DFT results

IrSn (space group P$\bar{3}$m1), tin-site lutetium, on 1 of 18 sublattice sites; r²SCAN; substitution energy -0.99 eV
(100) Ti$_2$In$_5$ surface (space group P4/mbm), 5.0 Å slab; v2-sregTM; mean density of states in a window of roughly ±0.2 eV centred on E$_F$ 1.456 states/eV per atom
In$_3$Te (space group Pnma); PBEsol; V/N 27.8 Å³ per atom
monoclinic wolframite-type CuWO4 (space group P2/c), (001) surface, 5.0 Å film; MACE-MPA-0 (machine-learned potential) (remark: not the ground state); γ$_{surf}$ 0.55 J/m2
YPt$_2$B (space group P3$_2$12), platinum-site aluminum, on 1 of 18 sublattice sites; PBEsol (remark: doubtful); substitution energy 2.14 eV
YAl$_2$InN$_4$ (space group P2/m); WC; V/N 11.0 Å³ per atom
LiBaSr$_3$Bi$_3$O$_{12}$ (space group R$\bar{3}$m); MACE-MPA-0+D3(BJ) (machine-learned potential); maximum phonon frequency at Γ (simulation cell) 723.1 cm^-1
HfZrSbAs (space group P$\bar{3}$m1); r2SCAN+SOC; mean density of states in a window of roughly ±0.4 eV centred on E$_F$ 0.292 states/eV per atom
In$_5$AlP$_4$Sb$_2$ (space group Pmm2), neutral antimony antisite on the indium site (next to 3 P and 1 Sb), supercell size: 24 atoms; r2SCAN+D3(BJ); calculated E$_{LUMO}$ − E$_{HOMO}$ 0.188 eV
AuAl (space group I4/mcm); optPBE-vdW; mean density of states in a window of roughly ±0.4 eV centred on E$_F$ 0.273 states/eV per atom
(10$\bar{1}$0) SrAu$_2$AgZn$_2$ surface (space group P$\bar{3}$m1), 7.7 Å slab; r²SCAN; average distance from each atom to its closest neighbor 2.673 angstrom; extent of the slab's atomic coordinates along the surface normal 6.273 angstrom; shortest interatomic distance d$_{min}$ 2.532 angstrom
CrGe$_2$ (space group Pnma); PBEsol; lowest zone-center optical phonon frequency (negative if imaginary) 110.7 cm^-1
(110) RuIr$_5$ surface (space group P4/mmm), 5.7 Å slab; mBEEF; E$_{vac}$ − E$_F$ 5.45 eV
V$_3$Rh$_5$ (space group Amm2), neutral missing vanadium atom (site 1 of 3), in the rhodium-rich limit, using a cell of 32 atoms; MACE-MPA-0 (machine-learned potential); ΔE$_f$ 1.49 eV
Rh2O3 (space group Pbcn), Se substituting for O (site 1 of 2), 1 in 24; PBEsol; calculated widest gap in the density of states around E$_F$ 0.420 eV; calculated E$_{LUMO}$ − E$_{HOMO}$ 0.420 eV [measured: undoped Rh2O3 (I, R-3c): band gap 1.4 eV]
(100) CrCo$_5$ surface (space group C2/m), 3.7 Å slab; PBEsol (remark: doubtful); E$_{vac}$ − E$_F$ 4.65 eV
Ca2Pd (space group P-62m), (10-10) surface, 6.8 Å film; LDA; ionization energy 1.84 eV
(110) NbRu$_5$Al$_4$ surface (space group P4/mmm), 6.4 Å slab; HSE06; calculated band-gap energy 0.00 eV
Pt$_2$CuAl$_5$ (space group Cmmm); PBEsol; calculated band-gap energy 0.00 eV
Au$_3$In$_3$Sb (space group R$\bar{3}$), indium-site lead, on 1 of 12 sublattice sites; PBEsol; substitution energy 0.19 eV
(100) PbB$_2$Se$_4$ surface (space group I422), 7.4 Å slab; HSE06; average distance from each atom to its closest neighbor 2.191 angstrom; extent of the slab's atomic coordinates along the surface normal 6.045 angstrom; shortest interatomic distance d$_{min}$ 2.044 angstrom
(110) Ta$_3$Mo$_4$Cr surface (space group P4/mmm), 8.9 Å slab; HSE06; E$_{vac}$ − E$_F$ 4.67 eV
(110) Co$_4$NiAl$_5$ surface (space group P4/mmm), 8.0 Å slab; HSE06; E$_{vac}$ − E$_F$ 4.69 eV
ScCoGe, (10$\bar{1}$0) surface slab, thickness t ≈ 11 Å (ordered-cell indices); HSE06; calculated band-gap energy 0.00 eV
nickel germanide (NiGe), (10$\bar{1}$0) surface slab, with a thickness of about 10 Å; MGGAC; mean density of states in a window of roughly ±0.2 eV centred on E$_F$ 0.592 states/eV per atom
Cr3Al4 (space group I4/mmm), neutral Al vacancy (next to 8 Al and 6 Cr), 35-atom cell; rVV10 (remark: doubtful: the result may owe much to the strain of another method's geometry); mean density of states in a window of roughly ±0.4 eV centred on E$_F$ 0.765 states/eV per atom; spin polarization around the Fermi energy -1.16 %; net μ$_{spin}$ per cell 9.577 μ_B
Ba$_2$Ag$_4$Bi$_3$Sb (space group P$\bar{4}$m2), neutral missing silver atom (site 3 of 3), pure-element reservoirs, 30-atom supercell; HSE06 (remark: doubtful: it includes the strain energy of another functional's geometry); ΔE$_f$ 0.37 eV
Nb$_6$WIr (space group Amm2), neutral hydrogen in an interstitial position, supercell size: 32 atoms; r²SCAN; mean density of states in a window of roughly ±0.4 eV centred on E$_F$ 0.620 states/eV per atom
Hf$_3$Pt$_2$S$_3$Se$_7$ (space group P3m1), neutral missing hafnium atom (site 1 of 3), pure-element reservoirs, 45-atom supercell; HSE06+D3(BJ) (remark: doubtful: it includes the strain energy of another functional's geometry); ΔE$_f$ 8.82 eV
TiNi3Zn2 (space group P4/mmm), (110) surface, 5.8 Å film; GAM (remark: doubtful: it includes the strain energy of another functional's geometry); γ$_{surf}$ 1.76 J/m2
Zr$_3$TiNi$_4$In$_2$Sb$_2$ (space group C2); HSE06; heat of formation -0.70 eV/atom
Ti2Co3NiSi2Ge2 (space group C2); r2SCAN+rVV10; mean density of states in a window of roughly ±0.4 eV centred on E$_F$ 0.663 states/eV per atom; enthalpy of mixing ΔH$_{mix}$ from the C222 end members Ti$_2$Co$_3$NiSi$_4$ and Ti$_2$Co$_3$NiGe$_4$ 1.978 meV atom⁻¹